Task: estimate the r2SCAN + T-matrix and Boltzmann transport result for a Te-for-C substitution (Te<sub>C</sub>) in 3C-SiC (space group F-43m, No. 216) (charge +1, 1 unpaired electron, no free-carrier scattering, 1e20 defects/cm³) (remark: this method missed its lab check on dopants that give free carriers; the defect's scattering is probably a little low; leaves out scattering by the defect's spin or reorientation; may not be converged in the phonon mesh).
Answer: phonon thermal conductivity k<sub>ph</sub> at 300 K for a Casimir length of 20 nm 29.1 W m⁻¹ K⁻¹, phonon thermal conductivity k<sub>ph</sub> at 300 K for a Casimir length of 100 nm 61.6 W m⁻¹ K⁻¹ and phonon thermal conductivity k<sub>ph</sub> at 300 K for a Casimir length of 1000 nm 94.9 W m⁻¹ K⁻¹

Q: What does r2SCAN + T-matrix and Boltzmann transport give for a Ni-for-Zn substitution (Ni<sub>Zn</sub>) in ZnO (charge +1, 3 unpaired electrons, no free-carrier scattering, 1e20 defects/cm³, averaged over directions) (remark: this method missed its lab check on dopants that give free carriers; the defect's scattering is probably a little low; leaves out scattering by the defect's spin or reorientation)?
A: The phonon thermal conductivity k<sub>ph</sub> at 300 K for a Casimir length of 20 nm is 10.4 W m⁻¹ K⁻¹, the phonon thermal conductivity k<sub>ph</sub> at 300 K for a Casimir length of 100 nm is 20.5 W m⁻¹ K⁻¹ and the phonon thermal conductivity k<sub>ph</sub> at 300 K for a Casimir length of 1000 nm is 33.5 W m⁻¹ K⁻¹.

Task: estimate the PBEsol (partly with r2SCAN force constants) + T-matrix and Boltzmann transport result for interstitial F in C (space group Fd-3m) (neutral, 1 unpaired electron) (remark: the same calculation in r2SCAN missed its lab check; leaves out scattering by the defect's spin or reorientation; from a small supercell, whose images affect the defect strongly; rough, as an atom is too loosely held to be harmonic).
Answer: κ<sub>ph</sub> (T = 300 K, n<sub>def</sub> = 1 × 10¹⁷ cm⁻³) 2310 W m⁻¹ K⁻¹, 300 K lattice thermal conductivity at a defect density of 1E18 cm-3 2240 W m⁻¹ K⁻¹, κ<sub>lat</sub>(300 K) at a defect concentration of 1×10¹⁹ cm⁻³ 1820 W m⁻¹ K⁻¹, lattice thermal conductivity κ<sub>L</sub> (300 K, 1e20 defects/cm³) 829 W m⁻¹ K⁻¹ and lattice thermal conductivity at 300 K for a defect concentration of 1 × 10²¹ cm⁻³ 211 W m⁻¹ K⁻¹

Q: What does PBEsol (partly with r2SCAN force constants) + T-matrix and Boltzmann transport give for a Ge-for-Zn substitution (Ge<sub>Zn</sub>) in rhombohedral ZnInGaO<sub>4</sub> (space group R3m, No. 160) (ordered model, charge +2, no free-carrier scattering, averaged over directions) (remark: the same calculation in r2SCAN missed its lab check on dopants that give free carriers; the defect's scattering is probably a little low; the real, disordered material conducts heat much less well)?
A: The κ<sub>ph</sub> (T = 300 K, n<sub>def</sub> = 1 × 10¹⁷ cm⁻³) is 23.2 W m⁻¹ K⁻¹, the 300 K lattice thermal conductivity at a defect density of 1E18 cm-3 is 23.2 W m⁻¹ K⁻¹, the κ<sub>lat</sub>(300 K) at a defect concentration of 1×10¹⁹ cm⁻³ is 22.8 W m⁻¹ K⁻¹, the lattice thermal conductivity κ<sub>L</sub> (300 K, 1e20 defects/cm³) is 20.0 W m⁻¹ K⁻¹ and the lattice thermal conductivity at 300 K for a defect concentration of 1 × 10²¹ cm⁻³ is 12.7 W m⁻¹ K⁻¹.

Q: What does HSE06 (partly with r2SCAN force constants) + T-matrix and Boltzmann transport give for a Mo substitutional (Mo<sub>Si</sub>) in Si (neutral, 2 unpaired electrons) (remark: the same calculation in r2SCAN missed its lab check; leaves out scattering by the defect's spin or reorientation; rough, as it's largely extrapolated to long waves; from a small supercell, whose images affect the defect strongly)?
A: The lattice thermal conductivity at 300 K for a defect concentration of 1 × 10²¹ cm⁻³ is 26.1 W m⁻¹ K⁻¹.

Q: What does HSE06 (partly with r2SCAN force constants) + T-matrix and Boltzmann transport give for a Ti-for-Al substitution (Ti<sub>Al</sub>) in AlN (charge +1, no free-carrier scattering, 1e20 defects/cm³, averaged over directions) (remark: the same calculation in r2SCAN missed its lab check on dopants that give free carriers; the defect's scattering is probably a little low)?
A: The lattice thermal conductivity κ<sub>L</sub> at 300 K including only the force-constant perturbation of the defect is 289 W m⁻¹ K⁻¹.

Q: What does HSE06 (partly with r2SCAN force constants) + T-matrix and Boltzmann transport give for O at an interstitial site (O<sub>i</sub>) in GaN (charge -2, no free-carrier scattering, 1e20 defects/cm³, averaged over directions) (remark: the same calculation in r2SCAN missed its lab check on dopants that give free carriers; the defect's scattering is probably a little low)?
A: The phonon thermal conductivity k<sub>ph</sub> at 300 K for a Casimir length of 20 nm is 15.5 W m⁻¹ K⁻¹, the phonon thermal conductivity k<sub>ph</sub> at 300 K for a Casimir length of 100 nm is 31.2 W m⁻¹ K⁻¹ and the phonon thermal conductivity k<sub>ph</sub> at 300 K for a Casimir length of 1000 nm is 55.2 W m⁻¹ K⁻¹.

Q: What does PBEsol (partly with r2SCAN force constants) + T-matrix and Boltzmann transport give for P on Ga's site in zinc-blende GaAs (space group F-43m) (charge +1, 1 unpaired electron, no free-carrier scattering, 1e20 defects/cm³) (remark: the same calculation in r2SCAN missed its lab check on dopants that give free carriers; the defect's scattering is probably a little low; leaves out scattering by the defect's spin or reorientation; from a small supercell, whose images affect the defect strongly)?
A: The phonon thermal conductivity k<sub>ph</sub> at 300 K for a Casimir length of 20 nm is 4.73 W m⁻¹ K⁻¹, the phonon thermal conductivity k<sub>ph</sub> at 300 K for a Casimir length of 100 nm is 8.52 W m⁻¹ K⁻¹ and the phonon thermal conductivity k<sub>ph</sub> at 300 K for a Casimir length of 1000 nm is 13.3 W m⁻¹ K⁻¹.

Task: estimate the HSE06 (partly with r2SCAN force constants) + T-matrix and Boltzmann transport result for a Pt-for-Al substitution (Pt<sub>Al</sub>) in alpha-Al<sub>2</sub>O<sub>3</sub> (space group R-3c, No. 167) (charge +1, no free-carrier scattering, 1e20 defects/cm³, averaged over directions) (remark: the same calculation in r2SCAN missed its lab check on dopants that give free carriers; the defect's scattering is probably a little low).
Answer: lattice thermal conductivity κ<sub>L</sub> at 300 K including only the force-constant perturbation of the defect 34.5 W m⁻¹ K⁻¹

Q: What does PBEsol (partly with r2SCAN force constants) + T-matrix and Boltzmann transport give for a Mg-for-B substitution (Mg<sub>B</sub>) in c-BN (charge -1, no free-carrier scattering, 1e20 defects/cm³) (remark: the same calculation in r2SCAN missed its lab check on dopants that give free carriers)?
A: The κ<sub>L</sub> (300 K, defect mass perturbation only) is 614 W m⁻¹ K⁻¹.

Q: What does PBEsol (partly with r2SCAN force constants) + T-matrix and Boltzmann transport give for a Ru-for-B substitution (Ru<sub>B</sub>) in cubic BAs (charge +1, no free-carrier scattering) (remark: the same calculation in r2SCAN missed its lab check on dopants that give free carriers; from a small supercell, whose images affect the defect strongly)?
A: The κ<sub>ph</sub> (T = 300 K, n<sub>def</sub> = 1 × 10¹⁷ cm⁻³) is 1230 W m⁻¹ K⁻¹, the 300 K lattice thermal conductivity at a defect density of 1E18 cm-3 is 1080 W m⁻¹ K⁻¹, the κ<sub>lat</sub>(300 K) at a defect concentration of 1×10¹⁹ cm⁻³ is 546 W m⁻¹ K⁻¹, the lattice thermal conductivity κ<sub>L</sub> (300 K, 1e20 defects/cm³) is 151 W m⁻¹ K⁻¹ and the lattice thermal conductivity at 300 K for a defect concentration of 1 × 10²¹ cm⁻³ is 46.0 W m⁻¹ K⁻¹.

Task: estimate the r2SCAN + T-matrix and Boltzmann transport result for Nb on Ge's site in zinc-blende GeSi (space group F-43m) (ordered model, charge -1, 2 unpaired electrons, no free-carrier scattering) (remark: this method missed its lab check on dopants that give free carriers; leaves out scattering by the defect's spin or reorientation; the real, disordered material conducts heat much less well).
Answer: κ<sub>ph</sub> (T = 300 K, n<sub>def</sub> = 1 × 10¹⁷ cm⁻³) 127 W m⁻¹ K⁻¹, 300 K lattice thermal conductivity at a defect density of 1E18 cm-3 123 W m⁻¹ K⁻¹, κ<sub>lat</sub>(300 K) at a defect concentration of 1×10¹⁹ cm⁻³ 98.8 W m⁻¹ K⁻¹, lattice thermal conductivity κ<sub>L</sub> (300 K, 1e20 defects/cm³) 49.3 W m⁻¹ K⁻¹ and lattice thermal conductivity at 300 K for a defect concentration of 1 × 10²¹ cm⁻³ 17.6 W m⁻¹ K⁻¹

Q: What does r2SCAN + T-matrix and Boltzmann transport give for H at an interstitial site (H<sub>i</sub>) in InN (charge +1, no free-carrier scattering, 1e20 defects/cm³, averaged over directions) (remark: this method missed its lab check on dopants that give free carriers; the defect's scattering is probably a little low; rough, as an atom is too loosely held to be harmonic)?
A: The phonon thermal conductivity k<sub>ph</sub> at 300 K for a Casimir length of 20 nm is 10.1 W m⁻¹ K⁻¹, the phonon thermal conductivity k<sub>ph</sub> at 300 K for a Casimir length of 100 nm is 22.4 W m⁻¹ K⁻¹ and the phonon thermal conductivity k<sub>ph</sub> at 300 K for a Casimir length of 1000 nm is 41.5 W m⁻¹ K⁻¹.

Q: What does r2SCAN + T-matrix and Boltzmann transport give for an O-for-Sb substitution (O<sub>Sb</sub>) in AlSb (charge -1, O relaxed off the site, no free-carrier scattering, 1e20 defects/cm³) (remark: this method missed its lab check on dopants that give free carriers; the defect's scattering is probably a little low)?
A: The phonon thermal conductivity k<sub>ph</sub> at 300 K for a Casimir length of 20 nm is 3.39 W m⁻¹ K⁻¹, the phonon thermal conductivity k<sub>ph</sub> at 300 K for a Casimir length of 100 nm is 5.43 W m⁻¹ K⁻¹ and the phonon thermal conductivity k<sub>ph</sub> at 300 K for a Casimir length of 1000 nm is 7.25 W m⁻¹ K⁻¹.

Q: What does PBEsol (partly with r2SCAN force constants) + T-matrix and Boltzmann transport give for a Mn-for-Si substitution (Mn<sub>Si</sub>) in β-Si<sub>3</sub>N<sub>4</sub> (space group P6<sub>3</sub>/m, No. 176) (charge -2, 5 unpaired electrons, no free-carrier scattering, averaged over directions) (remark: the same calculation in r2SCAN missed its lab check on dopants that give free carriers; the defect's scattering is probably a little low; leaves out scattering by the defect's spin or reorientation; may not be converged in the phonon mesh; this method makes the pure crystal's conductivity far too high)?
A: The κ<sub>ph</sub> (T = 300 K, n<sub>def</sub> = 1 × 10¹⁷ cm⁻³) is 162 W m⁻¹ K⁻¹, the 300 K lattice thermal conductivity at a defect density of 1E18 cm-3 is 157 W m⁻¹ K⁻¹, the κ<sub>lat</sub>(300 K) at a defect concentration of 1×10¹⁹ cm⁻³ is 125 W m⁻¹ K⁻¹ and the lattice thermal conductivity κ<sub>L</sub> (300 K, 1e20 defects/cm³) is 61.4 W m⁻¹ K⁻¹.

Q: What does HSE06 (partly with r2SCAN force constants) + T-matrix and Boltzmann transport give for a Cu-for-Ga substitution (Cu<sub>Ga</sub>) in GaP (charge -2, no free-carrier scattering) (remark: the same calculation in r2SCAN missed its lab check on dopants that give free carriers; the defect's scattering is probably a little low; the change in the bonds probably reaches beyond the atoms calculated)?
A: The κ<sub>ph</sub> (T = 300 K, n<sub>def</sub> = 1 × 10¹⁷ cm⁻³) is 114 W m⁻¹ K⁻¹, the 300 K lattice thermal conductivity at a defect density of 1E18 cm-3 is 113 W m⁻¹ K⁻¹, the κ<sub>lat</sub>(300 K) at a defect concentration of 1×10¹⁹ cm⁻³ is 109 W m⁻¹ K⁻¹, the lattice thermal conductivity κ<sub>L</sub> (300 K, 1e20 defects/cm³) is 82.5 W m⁻¹ K⁻¹ and the lattice thermal conductivity at 300 K for a defect concentration of 1 × 10²¹ cm⁻³ is 38.3 W m⁻¹ K⁻¹.

Q: What does PBEsol (partly with r2SCAN force constants) + T-matrix and Boltzmann transport give for an In-for-Zr substitution (In<sub>Zr</sub>) in m-ZrO<sub>2</sub> (charge -1, no free-carrier scattering, 1e20 defects/cm³, averaged over directions) (remark: the same calculation in r2SCAN missed its lab check on dopants that give free carriers; the host's anharmonic force constants fit less well than usual)?
A: The κ<sub>L</sub> (300 K, defect mass perturbation only) is 10.7 W m⁻¹ K⁻¹.

Q: What does r2SCAN + T-matrix and Boltzmann transport give for an O-for-As substitution (O<sub>As</sub>) in InAs (charge +1, no free-carrier scattering, 1e20 defects/cm³) (remark: this method missed its lab check on dopants that give free carriers; the defect's scattering is probably a little low; the host's gap nearly or wholly closes in this functional; rough, as an atom is too loosely held to be harmonic)?
A: The lattice thermal conductivity κ<sub>L</sub> at 300 K including only the force-constant perturbation of the defect is 8.41 W m⁻¹ K⁻¹.

Q: What does r2SCAN + T-matrix and Boltzmann transport give for a Mg-for-Be substitution (Mg<sub>Be</sub>) in alpha-BeO (neutral, 1e20 defects/cm³, averaged over directions) (remark: this method missed its lab check)?
A: The phonon thermal conductivity k<sub>ph</sub> at 300 K for a Casimir length of 20 nm is 45.5 W m⁻¹ K⁻¹, the phonon thermal conductivity k<sub>ph</sub> at 300 K for a Casimir length of 100 nm is 100 W m⁻¹ K⁻¹ and the phonon thermal conductivity k<sub>ph</sub> at 300 K for a Casimir length of 1000 nm is 161 W m⁻¹ K⁻¹.

Q: What does PBEsol (partly with r2SCAN force constants) + T-matrix and Boltzmann transport give for Ni at an interstitial site (Ni<sub>i</sub>) in InP (neutral, 1e20 defects/cm³) (remark: the same calculation in r2SCAN missed its lab check)?
A: The phonon thermal conductivity k<sub>ph</sub> at 300 K for a Casimir length of 20 nm is 3.25 W m⁻¹ K⁻¹, the phonon thermal conductivity k<sub>ph</sub> at 300 K for a Casimir length of 100 nm is 6.32 W m⁻¹ K⁻¹ and the phonon thermal conductivity k<sub>ph</sub> at 300 K for a Casimir length of 1000 nm is 11.4 W m⁻¹ K⁻¹.

Q: What does r2SCAN + T-matrix and Boltzmann transport give for a Mo-for-In substitution (Mo<sub>In</sub>) in bixbyite In<sub>2</sub>O<sub>3</sub> (space group Ia-3, No. 206) (C2-symmetric In site, charge +3, no free-carrier scattering) (remark: this method missed its lab check on dopants that give free carriers; the defect's scattering is probably a little low)?
A: The κ<sub>ph</sub> (T = 300 K, n<sub>def</sub> = 1 × 10¹⁷ cm⁻³) is 13.4 W m⁻¹ K⁻¹, the 300 K lattice thermal conductivity at a defect density of 1E18 cm-3 is 13.4 W m⁻¹ K⁻¹, the κ<sub>lat</sub>(300 K) at a defect concentration of 1×10¹⁹ cm⁻³ is 13.1 W m⁻¹ K⁻¹, the lattice thermal conductivity κ<sub>L</sub> (300 K, 1e20 defects/cm³) is 11.0 W m⁻¹ K⁻¹ and the lattice thermal conductivity at 300 K for a defect concentration of 1 × 10²¹ cm⁻³ is 6.35 W m⁻¹ K⁻¹.

Q: What does HSE06 (partly with r2SCAN force constants) + T-matrix and Boltzmann transport give for a Ga-for-Al substitution (Ga<sub>Al</sub>) in zinc-blende AlP (space group F-43m, No. 216) (neutral, 1e20 defects/cm³) (remark: the same calculation in r2SCAN missed its lab check)?
A: The κ<sub>L</sub> (300 K, defect mass perturbation only) is 64.1 W m⁻¹ K⁻¹ and the lattice thermal conductivity κ<sub>L</sub> at 300 K including only the force-constant perturbation of the defect is 104 W m⁻¹ K⁻¹.

Task: estimate the r2SCAN + T-matrix and Boltzmann transport result for a Fe-for-Mg substitution (Fe<sub>Mg</sub>) in MgO (charge +1, 5 unpaired electrons, no free-carrier scattering) (remark: this method missed its lab check on dopants that give free carriers; the defect's scattering is probably a little low; leaves out scattering by the defect's spin or reorientation).
Answer: κ<sub>ph</sub> (T = 300 K, n<sub>def</sub> = 1 × 10¹⁷ cm⁻³) 53.8 W m⁻¹ K⁻¹, 300 K lattice thermal conductivity at a defect density of 1E18 cm-3 53.7 W m⁻¹ K⁻¹, κ<sub>lat</sub>(300 K) at a defect concentration of 1×10¹⁹ cm⁻³ 52.6 W m⁻¹ K⁻¹, lattice thermal conductivity κ<sub>L</sub> (300 K, 1e20 defects/cm³) 45.6 W m⁻¹ K⁻¹ and lattice thermal conductivity at 300 K for a defect concentration of 1 × 10²¹ cm⁻³ 27.6 W m⁻¹ K⁻¹